Calculated properties

- a-InGaZnO4 surface at a coverage of 6.9 OH/nm², gain peak (mostly the O-H stretch of weakly hydrogen-bonded OH bonded to Ga and In) in the infrared difference spectrum (after less before, reacting groups only, field normal to the surface, 20 cm-1 line width) of the step O-H* + Si2Cl6 → O-Si(SiCl3)Cl2* + HCl (SiCl3 = trichlorosilyl), 1.2 nm² surface cell: r2SCAN+rVV10 (remark: such values missed their lab check in r2SCAN+rVV10; one small patch, and a learned potential made the glass; the product may have lower forms) harm. freq. 3711 cm^-1
- 1L Ga2SSe2 (α-In2Se3 prototype, bottom→top S-Ga-Se-Ga-Se), ref. polar phase with the 4-coordinated metal on the bottom, AbCaB stacking with both metals 6-coordinated and the central anion centred, fully relaxed lattice: r2SCAN+rVV10 (remark: not checked against measurements) energy difference ΔE with respect to the polar phase 363.27 meV per 5-atom cell
- Si3H8 adsorbed on Si-terminated tetragonal MoSi2(112) precovered with 3.6 (Cp) per nm², supercell area of 1.65 nm²: RPBE//rev-vdW-DF2 (remark: the same calculation in rev-vdW-DF2 missed its lab check on clean surfaces; the search may have missed a lower arrangement of the layer; the clean surface's cell may differ in width) E_ads − E_ads(clean surface), positive if weaker 0.08 eV
- rutile (TiO2), vanadium-on-Ti substitution, charge state 0, total spin 1/2, approximate point group C2v: PBEsol on HSE06 geometries (remark: its structure isn't quite that of the measured centre) spin population summed over all O atoms -0.01 electrons, spin population summed over all Ti atoms 0.17 electrons, spin population summed over all V atoms 0.84 electrons